First-principles data

pristine copper (110) substrate, surface Cu atom (bonded to H and 7 Cu; 0.1 Å above the adsorbate-free surface's top heavy atom; one of 2 alike) beside the adsorbed product of the step NH3 → NH2* + H* (NH3 dissociates at a bond to H), adsorption density 0.93 nm⁻²
functional: PBEsol ΔSCF on r2SCAN+rVV10 geometries
remark: the product may have lower forms
Cu 2p3/2 core-level binding energy (CLBE, Fermi-level reference, aligned to one measured peak): 932.59 eV
XPS chemical shift of Cu 2p3/2 from the substrate component: -0.22 eV